Computed values

crystal & case & functional & remark & shift of the vacuum level by the adsorbate (relative to the adsorbate-free surface) [eV] \\
\hline
(101)-oriented α-cristobalite SiO₂ with a single-silanol surface concentration of 4.9 × 10¹⁴ cm⁻² & adsorbed product of the step O-MoCl4* + AlHMe2 → O-MoHCl3* + AlMe2Cl (earlier: MoCl5 binds at O-H and loses Cl as HCl), adsorption density 0.61 nm⁻² & r2SCAN on r2SCAN+rVV10 geometries & the product may have lower forms & 0.09 \\